reaction NbCl₅(g) + SiH₄(g) → Nb(SiH₃)Cl₄(g) + HCl(g) by CCSD(T)//ωB97X-D3(BJ) (remark: not checked against measurements; its basis overbinds saddles with such heavy atoms, so the barrier is probably too low) -> ΔH‡(298 K) relative to separated reactants on the singlet surface 122.1 kJ mol⁻¹
gas-phase reaction Ga(OtBu)3 + NH3 → Ga(NH2)(OtBu)2 + tBuOH by r2SCAN-D4//PBE0-D3(BJ) (remark: not checked against measurements; the saddle lies below the separated products; the reactants first form a complex; the barrier from the reactants' complex may be much higher) -> one-step activation enthalpy at 298 K relative to the separated reactants -31.0 kJ mol⁻¹
gas-phase ligand exchange Ru(C2H5)Cp(CO)2 + AlCl3 → RuCpCl(CO)2 + Al(C2H5)Cl2 by PW6B95-D3(BJ)//ωB97X-D3(BJ) (remark: not checked against measurements; the saddle lies below the separated products) -> ΔH‡(298 K) relative to separated reactants on the singlet surface 24.5 kJ mol⁻¹
gas-phase reaction CH2CCHC(CH2)OH → CH2CCCCH2 + H2O by CCSD(T)//PBE0-D3(BJ) (remark: the same calculation in ωB97M-V missed its lab check on main-group barriers) -> activation enthalpy of an individual reaction step at 298 K 327.8 kJ mol⁻¹